r2SCAN+rVV10 run on Pb3Nb2TiO9 (P-3m1) finished: ΔHf = -2.36 eV atom⁻¹
PET-OMat-S (machine-learned potential) run on stannite copper manganese tin sulfide (I-42m) finished: ΔHf = -0.43 eV atom⁻¹
PBEsol run on Pb5Se5SnTe (P3m1) finished: ΔHf = -0.48 eV atom⁻¹
r2SCAN+rVV10 run on AgSb2Te4 (P3m1) finished: ΔHf = 0.06 eV atom⁻¹
r2SCAN run on Fe4Ga3Ge (R3) finished: ΔHf = 0.00 eV atom⁻¹
PBEsol run on Mg2S4Si (P-3m1) finished: ΔHf = -1.15 eV atom⁻¹
TPSS run on MgNi2Sc3 (P4/mmm) (remark: doubtful: it includes the strain energy of another functional's geometry) finished: ΔHf = -0.33 eV atom⁻¹
PBEsol run on LaZnGa (P63/mmc) finished: ΔHf = -0.53 eV atom⁻¹
PBEsol run on Zr2HgAl (I4/mmm) finished: ΔHf = -0.39 eV atom⁻¹
r2SCAN run on As2BrCa4H (R3m), R3m-ordered, unlike-pair fraction 30% (remark: doubtful: the cell's symmetry or starting geometry may have kept it from a lower structure) finished: ΔHf = -1.28 eV atom⁻¹
r2SCAN run on Co2ReRu3 (Amm2) finished: ΔHf = 0.10 eV atom⁻¹
mBEEF run on Cd2Mg2S5Zn (P1), P1-ordered, unlike-pair fraction 60% (remark: doubtful: it includes the strain energy of another functional's geometry) finished: ΔHf = -1.13 eV atom⁻¹
r2SCAN run on FeO3Ti (R-3c) (remark: not the ground state) finished: ΔHf = -2.27 eV atom⁻¹; vs experiment: FeO3Ti (ilmenite, R-3): formation enthalpy -1236.6 kJ/mol (298.15 K)
vdW-DF-cx run on AsAu3Ba2Pb4 (P-4m2) finished: ΔHf = -0.43 eV atom⁻¹
r2SCAN run on Mn4Pt3 (R3) (remark: not the ground state) finished: ΔHf = -0.44 eV atom⁻¹
PBEsol run on CdS2Se3Zn4 (R3m) finished: ΔHf = -0.68 eV atom⁻¹